First-principles data

Formula & Space group & Method & Result \\
\hline
LuHCl & R-3m & r²SCAN+rVV10 & layer exfoliation energy 15.2 meV/Å^2; exfoliation energy 29 meV per atom; monolayer density of states at the Fermi level 0.15 per eV per atom; valence–conduction band overlap in the monolayer 0.57 eV; monolayer work function 3.08 eV \\
BiS6Sn3 & P2_1/m, #11 & r²SCAN+rVV10 & layer exfoliation energy 31.7 meV/Å^2; exfoliation energy 89 meV per atom; monolayer density of states at the Fermi level 0.22 per eV per atom; monolayer work function 4.51 eV; monolayer thickness between outermost atomic centers 10.18 Å \\
AuAlSe2 & Ibam & r²SCAN+rVV10 & layer exfoliation energy 20.8 meV/Å^2; exfoliation energy 106 meV per atom; single-layer ionisation potential 5.23 eV \\
GeAtBr & P3m1 & r²SCAN+rVV10 & layer exfoliation energy 15.3 meV/Å^2; exfoliation energy 77 meV per atom; electrostatic potential step across the monolayer 0.80 eV; monolayer thickness between outermost atomic centers 3.39 Å \\
Ge2IrNiSr2 & Ibam, #72 & r²SCAN+rVV10 & layer exfoliation energy 55.3 meV/Å^2; exfoliation energy 152 meV per atom; monolayer density of states at the Fermi level 0.80 per eV per atom; monolayer work function 2.72 eV; monolayer thickness between outermost atomic centers 5.23 Å \\
Fe2Ga2S5 & P-3m1, #164 & r²SCAN+rVV10 & layer exfoliation energy 17.0 meV/Å^2; exfoliation energy 21 meV per atom; single-layer ionisation potential 4.27 eV; 1L electron affinity 3.79 eV \\
NiSTe & P3m1, #156 & r²SCAN+rVV10 & layer exfoliation energy 44.7 meV/Å^2; exfoliation energy 168 meV per atom; monolayer density of states at the Fermi level 0.56 per eV per atom; electrostatic potential step across the monolayer 1.60 eV; monolayer thickness between outermost atomic centers 2.62 Å \\
TaTe3 & P2_1/m, #11 & r²SCAN+rVV10 & layer exfoliation energy 25.1 meV/Å^2; exfoliation energy 78 meV per atom; monolayer density of states at the Fermi level 0.17 per eV per atom; valence–conduction band overlap in the monolayer 0.33 eV; monolayer work function 4.64 eV \\
HgO8Te2U & C2/m, #12 & r²SCAN+rVV10 & layer exfoliation energy 42.7 meV/Å^2; exfoliation energy 115 meV per atom; single-layer ionisation potential 5.72 eV \\
Ca3I8Mg & R-3m, #166 & r²SCAN+rVV10 & layer exfoliation energy 10.4 meV/Å^2; exfoliation energy 58 meV per atom; exfoliation energy relative to a lower-energy bulk stacking 10.6 meV/Å^2; single-layer ionisation potential 6.94 eV \\
iodosyl sulfate (SI2O6) & C2/c, #15 & r²SCAN+rVV10 & layer exfoliation energy 18.0 meV/Å^2; exfoliation energy 71 meV per atom; single-layer ionisation potential 7.62 eV \\
SrSe2F10 & C2/c & r²SCAN+rVV10 & layer exfoliation energy 21.9 meV/Å^2; exfoliation energy 37 meV per atom; single-layer ionisation potential 8.45 eV; 1L electron affinity 2.93 eV \\
BaCaISb & R-3m, #166 & r²SCAN+rVV10 & layer exfoliation energy 11.2 meV/Å^2; exfoliation energy 33 meV per atom; single-layer ionisation potential 5.76 eV \\
NiBr2 & R-3m & r²SCAN+U+rVV10 & layer exfoliation energy 14.5 meV/Å^2; exfoliation energy 56 meV per atom; single-layer ionisation potential 6.97 eV; 1L electron affinity 4.46 eV \\
ClScTe & Pmmn, #59 & r²SCAN+rVV10 & layer exfoliation energy 12.6 meV/Å^2; exfoliation energy 47 meV per atom; exfoliation energy relative to a lower-energy bulk stacking 13.3 meV/Å^2 \\
C22H28MnN4O6 & P-1, #2 & r²SCAN+rVV10 & layer exfoliation energy 18.2 meV/Å^2; exfoliation energy 32 meV per atom; single-layer ionisation potential 3.59 eV; 1L electron affinity 1.85 eV; net moment μ_net of the free-standing layer 5 μB per formula unit \\
Mn2S6Sn & C2/m, #12 & r²SCAN+rVV10 & layer exfoliation energy 18.2 meV/Å^2; exfoliation energy 63 meV per atom; single-layer ionisation potential 6.47 eV \\
Br8Mg3Zn & R-3m, #166 & r²SCAN+rVV10 & layer exfoliation energy 12.0 meV/Å^2; exfoliation energy 50 meV per atom; single-layer ionisation potential 7.63 eV; 1L electron affinity 3.39 eV \\
PtSSe & R-3m, #166 & r²SCAN+rVV10 & layer exfoliation energy 20.0 meV/Å^2; exfoliation energy 75 meV per atom; exfoliation energy relative to a lower-energy bulk stacking 22.2 meV/Å^2; electrostatic potential step across the monolayer 0.74 eV \\
Br6Ce2Li & C2/m, #12 & r²SCAN+rVV10 & layer exfoliation energy 12.7 meV/Å^2; exfoliation energy 63 meV per atom; single-layer ionisation potential 4.00 eV; 1L electron affinity 3.83 eV \\
Cu4Ge3O12Si & Pmm2, #25 & r²SCAN+rVV10 & layer exfoliation energy 42.7 meV/Å^2; exfoliation energy 103 meV per atom; electrostatic potential step across the monolayer 0.16 eV; monolayer thickness between outermost atomic centers 6.93 Å \\
carbon (C) & Fmmm, #69 & r²SCAN+rVV10 & layer exfoliation energy 21.8 meV/Å^2; exfoliation energy 57 meV per atom; exfoliation energy relative to a lower-energy bulk stacking 22.4 meV/Å^2; monolayer work function 4.26 eV; monolayer thickness between outermost atomic centers 0 Å \\
AlAuTe2 & Ibam, #72 & r²SCAN+rVV10 & layer exfoliation energy 19.6 meV/Å^2; exfoliation energy 116 meV per atom; single-layer ionisation potential 5.27 eV; 1L electron affinity 3.34 eV \\
Ta4Pt3S16 & C2/m & r²SCAN+rVV10 & layer exfoliation energy 22.4 meV/Å^2; exfoliation energy 74 meV per atom; monolayer density of states at the Fermi level 0.13 per eV per atom; valence–conduction band overlap in the monolayer 0.14 eV; monolayer work function 5.66 eV \\
InIrCl6 & C2 & r²SCAN+rVV10 & layer exfoliation energy 12.6 meV/Å^2; exfoliation energy 53 meV per atom; single-layer ionisation potential 6.86 eV \\
Ge4P3 & R-3m, #166 & r²SCAN+rVV10 & layer exfoliation energy 79.2 meV/Å^2; exfoliation energy 132 meV per atom; monolayer density of states at the Fermi level 0.31 per eV per atom; monolayer work function 5.13 eV; monolayer thickness between outermost atomic centers 8.97 Å \\
Br4GeMg & C2/m, #12 & r²SCAN+rVV10 & layer exfoliation energy 11.9 meV/Å^2; exfoliation energy 53 meV per atom; single-layer ionisation potential 6.52 eV; 1L electron affinity 3.45 eV \\
AsBa4O & Cm, #8 & r²SCAN+rVV10 & layer exfoliation energy 36.1 meV/Å^2; exfoliation energy 180 meV per atom; monolayer density of states at the Fermi level 0.37 per eV per atom; electrostatic potential step across the monolayer 0.42 eV; net moment μ_net of the free-standing layer 0.33 μB per formula unit \\
Cr2TaTe6 & C2/m & r²SCAN+rVV10 & layer exfoliation energy 20.3 meV/Å^2; exfoliation energy 83 meV per atom; exfoliation energy relative to a lower-energy bulk stacking 22.6 meV/Å^2; monolayer density of states at the Fermi level 0.26 per eV per atom; monolayer work function 5.18 eV \\
NaReBr6 & C2/m & r²SCAN+rVV10 & layer exfoliation energy 15.3 meV/Å^2; exfoliation energy 82 meV per atom; monolayer density of states at the Fermi level 0.51 per eV per atom; monolayer work function 6.75 eV \\
CaGe2P2 & R-3m & r²SCAN+rVV10 & layer exfoliation energy 43.0 meV/Å^2; exfoliation energy 108 meV per atom; single-layer ionisation potential 4.95 eV; 1L electron affinity 3.80 eV \\
LiPbRbS2 & C2/m, #12 & r²SCAN+rVV10 & layer exfoliation energy 15.3 meV/Å^2; exfoliation energy 58 meV per atom; single-layer ionisation potential 4.65 eV \\